Simulation summary

## C1 Mo2 Zr1 [Cmmm], in the unit cell of ZrTa2C
hybrid DFT (HSE06) results
computed band gap: 0.00 eV